Computed values

crystal	space group	case	functional	remark	result
AbA-BcB-AbA-stacked 3-layer WSe2	-	anions in capital letters, lowest plane first, gate-doped equally from both sides, carrier distribution at 300 K, atoms not allowed to move	r2SCAN+rVV10	not checked against measurements	proportion of carriers residing in layer 1 from the bottom for a total sheet electron density of 1×10¹³ cm⁻² 0.31; proportion of carriers residing in layer 2 from the bottom for a total sheet electron density of 1×10¹³ cm⁻² 0.37; proportion of carriers residing in layer 3 from the bottom for a total sheet electron density of 1×10¹³ cm⁻² 0.31; proportion of carriers residing in layer 1 from the bottom for a total sheet electron density of 3×10¹³ cm⁻² 0.34; proportion of carriers residing in layer 2 from the bottom for a total sheet electron density of 3×10¹³ cm⁻² 0.31; proportion of carriers residing in layer 3 from the bottom for a total sheet electron density of 3×10¹³ cm⁻² 0.34
gaseous Si(SiCl3)	-	name: (trichlorosilyl)silicon	ωB97M-V//ωB97X-D3(BJ)	-	multiplicity of the most stable spin state 2
β-N4Si3	-	complex of the Si vacancy and interstitial O, charge +3, C1 symmetry, atom: the defect's O, with 2 N as neighbours	r²SCAN	-	bond angle θ(N-O-N) 107 deg
Cu	Fm-3m, cubic	cleavage through a sheet of Zn on Cu sites in the (111) plane, Γ_Zn = 4.52 nm⁻² (1 per 4 primitive 2D cells), cell charge q = 0, cut between atomic planes spaced by 2.06 Å, post-cleavage state with Zn on the geometry-optimized surface	r²SCAN	-	Zn Bader charge 0.21 e; minimum Zn-Cu distance 2.531 Å; Zn height above the topmost host atom 0.14 Å